Calculated properties

1. orthorhombic H2HgNCl in Pmma, no. 51: HSE06+D3 calculated minimum direct band gap 3.974 eV
2. hexagonal Al3AgSc3Ge2 in P-62m, no. 189: PET-OMAD-S (machine-learned potential) incompressibility 92 GPa
3. tetragonal AlP in P42/mnm, no. 136, (100) in-plane biaxial strain of +3%, no out-of-plane cell relaxation: LDA lowest ω_opt(Γ) (< 0 if imaginary) 62.32 cm⁻¹, mean electronic dielectric constant ε_∞ 8.222, orientationally averaged refractive index in the long-wavelength limit 2.867 [experimental value: unstrained AlP (F-43m): electronic permittivity = 7.54; unstrained AlP (zincblende, F-43m): refractive index = 2.85 (approximate, visible range)]
4. In2Ga3As5 in Imm2: r²SCAN conduction-band effective mass 0.03 m_0
5. In3As2Sb in Cmc21: PBEsol volume 30.2 Å^3/atom
6. Al5As2Sb3 in R3m: HSE06 calculated minimum direct band gap 1.086 eV, m_h* (harmonic average over directions) 0.230 m_0
7. RbPdO6Br in P312, on the lattice of CsPdO6Br: r²SCAN avg. NN distance r_NN 1.965 Å, ⟨d_NN⟩ (Rb site, 6-fold coordination) 3.005 Å
8. monoclinic YLiCl4 in C2/m, no. 12, +2% uniaxial strain parallel to [010]: rVV10 (remark: without LO-TO splitting) highest phonon wavenumber at q = 0 (without LO–TO splitting) 298 cm⁻¹
9. cubic SnPtMgLi in F-43m, no. 216: r²SCAN calculated bandgap energy 0.00 eV
10. cubic Al4ScY in F-43m, no. 216: r²SCAN unit-cell edge length a 7.712 Å, ρ 3.501 g/cm3, avg. NN distance r_NN 2.880 Å
11. cubic HgSr2Ge in Fm-3m, no. 225: LDA volume 27.3 Å^3/atom
12. trigonal SeP2O6F2 in P-3, no. 147: HSE06+D3 unit-cell edge length a 4.944 Å, ρ 3.155 g/cm3, avg. NN distance r_NN 1.562 Å, mean P–neighbor distance (4 nearest neighbors) 1.520 Å